DFT results

Crystal & System & Theory & Remark & Result \\
\hline
Hf on Mo's site in a stack of monoclinic HfO2(010) between Mo(110) electrodes with 5.6 more O per nm² & electrode termination layer at interface 1, bonded to 9 Mo and 2 O atoms, sheet density 9.4×10¹³/cm² & DFT (PBEsol) & one site in one model & charge state of the Hf atom by Bader charge partitioning 1.53 e \\
fluorinated (-111) surface of monoclinic HfO$_2$ with 18.3 F atoms per nm² & top Hf atom (originally bonded to 6 F; already out on the surface, 6.3 Å from its lattice site) carrying 3 C2H5 (the surface has 3 F fewer), reconstructed surface, 1.31 nm² cell & r2SCAN+rVV10 & the surface has many rebuilt forms, and lower ones may exist; the surface is metastable, as it has a lower form & Bader charge q of the hafnium atom 2.43 e; overall QTAIM (Bader) charge of the ligands -1.57 e; distance the Hf atom is displaced outwards 0.08 Å; shortest bond length between the Hf atom and the surface 2.25 Å; number of surface atoms still bonded to the Hf atom 3 \\
m-HfO$_2$(-111) chlorinated to 9.2 Cl per nm² & top Hf atom (originally bonded to 4 O and 3 Cl) carrying 3 NH2 (the surface has 3 Cl fewer), cell area 1.31 nm² & r2SCAN+rVV10 & includes the strain of a crowded layer & Bader charge q of the hafnium atom 2.54 e; overall QTAIM (Bader) charge of the ligands -1.75 e; distance the Hf atom is displaced outwards 2.35 Å; shortest bond length between the Hf atom and the surface 2.31 Å; number of surface atoms still bonded to the Hf atom 2 \\